{"compound": "Li3MgSbO5", "space_group": "P-1, triclinic", "method": "r2SCAN meta-GGA", "magnetization M [μB/atom]": 0.0}
{"compound": "La8Ga7Si9", "space_group": "P-6m2", "method": "r2SCAN+rVV10", "magnetization M [μB/atom]": 0.0}
{"compound": "strontium selenite (SrSeO3)", "space_group": "P21/m, monoclinic", "method": "r2SCAN+rVV10", "magnetization M [μB/atom]": 0.0}
{"compound": "cubic perovskite potassium bismuthate", "method": "r2SCAN meta-GGA", "magnetization M [μB/atom]": 0.0}
{"compound": "SnGeTe2", "space_group": "P21/m", "method": "r2SCAN meta-GGA", "magnetization M [μB/atom]": 0.0}
{"compound": "LaPr4Ga", "space_group": "P4/mmm, tetragonal", "method": "r2SCAN meta-GGA", "remark": "4f moments left out", "magnetization M [μB/atom]": 0.0}
{"compound": "bismuth oxysulfide (Bi2O2S)", "space_group": "Pnnm, orthorhombic", "method": "r2SCAN meta-GGA", "magnetization M [μB/atom]": 0.0}
{"compound": "Ba2Pd", "space_group": "P4/mmm", "method": "GGA-PBEsol", "magnetization M [μB/atom]": 0.0}
{"compound": "γ-Bi2MoO6", "method": "GGA-PBEsol", "magnetization M [μB/atom]": 0.0}
{"compound": "LiTa2Co2CuAl2", "space_group": "R3m", "method": "r2SCAN meta-GGA", "magnetization M [μB/atom]": 0.0}
{"compound": "Bi2Pd3Se6", "space_group": "I-43m, cubic", "method": "HSE06 hybrid DFT", "magnetization M [μB/atom]": 0.0}
{"compound": "Sr2NiZn2As3", "space_group": "P63/mmc, hexagonal", "method": "r2SCAN meta-GGA", "remark": "the magnetic order is undecided", "magnetization M [μB/atom]": 0.0}
{"compound": "RaPt", "space_group": "P63/mmc, hexagonal", "method": "r2SCAN meta-GGA", "magnetization M [μB/atom]": 0.0}
{"compound": "HfSe", "space_group": "R-3m, rhombohedral", "method": "rev-vdW-DF2", "magnetization M [μB/atom]": 0.0}
{"compound": "Sc2PS", "space_group": "R-3m, rhombohedral", "method": "GGA-PBEsol", "magnetization M [μB/atom]": 0.0}
{"compound": "LiCa2Mg3", "space_group": "R-3m, rhombohedral", "method": "r2SCAN meta-GGA", "magnetization M [μB/atom]": 0.0}
{"compound": "Sr2Ru2O7", "space_group": "Cmc21", "method": "r2SCAN meta-GGA", "magnetization M [μB/atom]": 0.0}
{"compound": "Cs2ZnSF2", "space_group": "Pnma, orthorhombic", "method": "HSE06 hybrid DFT", "magnetization M [μB/atom]": 0.0}
{"compound": "Sr4SnTe5", "space_group": "P-3m1", "method": "r2SCAN+rVV10", "magnetization M [μB/atom]": 0.0}
{"compound": "Na4ZnGa12P10", "space_group": "I-43m, cubic", "method": "r2SCAN meta-GGA", "magnetization M [μB/atom]": 0.0}
{"compound": "Si6BAs", "space_group": "R3m, rhombohedral", "method": "r2SCAN meta-GGA", "magnetization M [μB/atom]": 0.0}
{"compound": "Sr2LaCu2Si2S", "space_group": "R-3m, rhombohedral", "method": "r2SCAN meta-GGA", "magnetization M [μB/atom]": 0.0}
{"compound": "NaBiSe2", "space_group": "R-3m, rhombohedral", "method": "r2SCAN+rVV10", "magnetization M [μB/atom]": 0.0}
{"compound": "SnMoO4", "space_group": "P213, cubic", "method": "r2SCAN meta-GGA", "magnetization M [μB/atom]": 0.0}